Crystal	Functional	Theoretical band gap [eV]
kapellasite (Cu3Zn(OH)6Cl2)	r²SCAN+rVV10	1.27